CsPbBr3 in Cmcm, #63 was studied in r²SCAN, where its a equals 4.511 Å, its length of lattice vector b equals 14.83 Å, its unit-cell parameter c equals 11.62 Å, its crystal density equals 4.957 g/cm3, its ⟨dNN⟩ equals 3.162 Å and its mean interatomic distance between cesium and its 8 nearest neighbouring atoms equals 3.719 Å. When CsPbBr3 (orthorhombic, Pnma) is measured, the density is 4.86 g/cm³.
A magnesium atom occupying an aluminum lattice site (site 3 of 3) in InAl3P4 in Cm, #8 (1 out of 18) was studied in r²SCAN, where its a equals 14.65 Å, its length of lattice vector b equals 3.938 Å, its unit-cell parameter c equals 6.849 Å, its mean dopant-site bond length (CN = 4) equals 2.515 Å and its ΔV_atom/V_atom equals 0.651 %.
AgCuCdGeSe4 in I-4, #82 was studied in r²SCAN, where its a equals 5.890 Å and its unit-cell parameter c equals 11.38 Å.
Ti2V2Mn in I4/mmm, #139 was studied in r²SCAN, where its a equals 3.047 Å, its unit-cell parameter c equals 15.11 Å, its crystal density equals 5.979 g/cm3, its ⟨dNN⟩ equals 2.522 Å and its minimum nearest-neighbour distance equals 2.438 Å.